Simulation summary

Within r2SCAN, Pd9VSb2 (No. 123) is found to have an avg. Bader charge (V) of 1.26 e, an avg. Bader charge (Pd) of -0.28 e and an avg. Bader charge (Sb) of 0.62 e.
GdK3At6 (No. 5) was studied in r2SCAN+rVV10, where its avg. Bader charge (K) equals 0.81 e, its avg. Bader charge (Gd) equals 1.82 e and its avg. Bader charge (At) equals -0.71 e.
Within r2SCAN, CuLa2N (No. 63) is found to have an avg. Bader charge (La) of 1.39 e, an avg. Bader charge (Cu) of -0.96 e and an avg. Bader charge (N) of -1.81 e.
Within r2SCAN, UKSbO6 (No. 46) is found to have an avg. Bader charge (K) of 0.90 e, an avg. Bader charge (U) of 3.05 e, an avg. Bader charge (Sb) of 3.11 e and an avg. Bader charge (O) of -1.18 e.
TiSr7N6 (No. 60) was studied in r2SCAN, where its avg. Bader charge (Sr) equals 1.38 e, its avg. Bader charge (Ti) equals 1.88 e and its avg. Bader charge (N) equals -1.93 e.
Zr4CN3 (Pm-3m) was studied in r2SCAN, where its avg. Bader charge (Zr) equals 2.00 e, its avg. Bader charge (C) equals -2.16 e and its avg. Bader charge (N) equals -1.95 e.
Ho2Co3Si5 (C2/c) was studied in r2SCAN, where its avg. Bader charge (Ho) equals 1.58 e, its avg. Bader charge (Co) equals -0.78 e and its avg. Bader charge (Si) equals -0.17 e.
Within r2SCAN, AmAl3YbO7 (No. 35) is found to have an avg. Bader charge (Yb) of 1.94 e, an avg. Bader charge (Al) of 2.55 e, an avg. Bader charge (Am) of 1.92 e and an avg. Bader charge (O) of -1.64 e.
C16H36Ag2N4O5 (No. 5) was studied in r2SCAN+rVV10, where its avg. Bader charge (Ag) equals 0.53 e, its avg. Bader charge (C) equals 0.30 e, its avg. Bader charge (O) equals -1.28 e, its avg. Bader charge (N) equals -1.14 e and its avg. Bader charge (H) equals 0.14 e.
Ni2Cu3 (R-3m) was studied in r2SCAN, where its avg. Bader charge (Ni) equals -0.01 e and its avg. Bader charge (Cu) equals 0.01 e.
Within r2SCAN, Ir2RhY4 (No. 166) is found to have an avg. Bader charge (Y) of 1.58 e, an avg. Bader charge (Rh) of -1.42 e and an avg. Bader charge (Ir) of -2.45 e.
Within r2SCAN, Ca2Pd4CuSb3 (P-4m2) is found to have an avg. Bader charge (Ca) of 1.46 e, an avg. Bader charge (Pd) of -0.69 e, an avg. Bader charge (Cu) of 0.05 e and an avg. Bader charge (Sb) of -0.07 e.